Compound, Space group, Functional, Result
PtNiY, "P-62m, hexagonal", r²SCAN, electric field gradient V_zz at Y 5.18 ×10²¹ V/m²; Y quadrupolar asymmetry parameter η_Q 0.71
Ni2NbHfSi4, "P4mm, tetragonal", r²SCAN, worst-axis resistivity scaling figure of merit ρ_0 × λ 36.5 ×10⁻¹⁶ Ω m²; spin polarisation of the current 28 %
MoRbCsS4, "P2_1/m, monoclinic", r2SCAN+rVV10, volume per atom 31 Å³ per atom
Ru3Tc, "P6_3/mmc, hexagonal", r²SCAN, reflectivity for light of wavelength 450 nm 72 %; reflectivity for light of wavelength 550 nm 69 %; reflectivity for light of wavelength 633 nm 65 %; reflectivity for light of wavelength 650 nm 64 %